Simulation summary

RuAl (CsCl-type) Σ7(321)[-111] STGB with Ti substituted for Ru, solute coverage 1.0 atoms/nm²
functional: DFT (PBEsol)
remark: not checked against measurements
E_seg (best site, relative to the matching site in bulk RuAl, negative if bound): -0.67 eV